Simulation summary

| crystal | symmetry | system | functional | surface energy [J/m2] | experimental value |
|---|---|---|---|---|---|
| TiAl2 | I4_1/amd | (101) surface plane, Al termination above Al, Al and Ti | r2SCAN | 1.99 | - |
| C12H6Li2O4 | P2_1/c | (001) surface plane, H termination above O | r²SCAN+rVV10 | 0.26 | - |
| L12 Pd3Sn | - | (111) surface plane, Pd3Sn termination above Pd3Sn | r2SCAN | 1.28 | - |
| LiAlCl4 | P2_1/c | (100) surface plane, Cl termination above Li | r2SCAN | 0.07 | - |
| AgBS2 | C2/c | (11-1) surface plane, S termination above Ag | r²SCAN+rVV10 | 0.50 | - |
| SrPd2Cu3 | P6/mmm | (10-11) surface plane, half a layer of Cu termination above Pd | r2SCAN | 1.34 | - |
| CH5B9Br5Cs | P4/nmm | (100) surface plane, H termination above 2 Br and B | r²SCAN+rVV10 | 0.14 | - |
| ZnMoO4 | P2/c | (001) surface, ending in O over O and ZnMo | r2SCAN | 0.77 | - |
| Ba4In6O13 | Iba2 | (130) surface, ending in O over InO, O and Ba | r2SCAN | 1.24 | - |
| Mg | I4/mmm | (101) surface plane, Mg termination above Mg | r2SCAN | 0.66 | Mg (P63/mmc): mean surface energy = 0.79 J/m² |
| CaBi2O4 | C2/c | (11-1) surface plane, O termination above Bi, BiO, 2 O, O and Bi | r2SCAN | 0.37 | - |
| Ba2CaMgAl2F14 | C2/c | (100) surface, ending in F over Ba | r2SCAN | 0.64 | - |
| LiPdGaF6 | P-31c | (10-10) surface, ending in half a plane of Pd2F4 over LiGaF4 | r2SCAN | 0.77 | - |
| L12 FePd3 | Pm-3m | (110) surface, ending in half a plane of FePd over 2 Pd | r2SCAN | 1.93 | - |
| MoB3 | R-3m | (0001) surface plane, half a layer of Mo termination above 3 B | r2SCAN | 3.42 | - |
| rutile CrO2 | - | (110) surface plane, O termination above Cr2O2 | r2SCAN | 1.10 | - |